Calculations on the reaction [CHO2]* + Ru(EtCp)2 → EtCp* + [CHO2]Ru(EtCp) (Ru(EtCp)2 = bis(ethylcyclopentadienyl)ruthenium) at a full inhibitor layer of HCOOH (bound by HCOOH + OH* → CHO2* + H2O; 4.1 per nm²) on a-SiO2 with a surface OH coverage of 4.1 per nm² (10 Pa gas pressure, 1.45 nm² cell) with transition-state theory on ωB97M-V//r2SCAN+rVV10 (remark: not checked against measurements; one patch of a glass that a learned potential made; the slab has a lower form; with estimated vibrations) yield a −k_B d ln k_des/d(1/T) of the gaseous product at 250 °C of 0.91 eV and a log10 k in s⁻¹ for the product desorption step at 250 °C of 10.2.